{"compound": "[Ga(C5H7O2)(H2O)4]2+ (solvent: water)", "system": "octahedral, singlet, ligand bound by 2 carbonyl O; ligand, in any protonation state: acetylacetonate", "method": "B3LYP-D4/C-PCM with 12 explicit outer waters", "mean bond length from Ga to the ligand's carbonyl O [Å]": 1.961, "mean Ga–O(aqua) distance [Å]": 2.013, "number of H-bonds donated by the solute to the outer waters": 8, "total number of HBs accepted from the outer solvating waters": 3}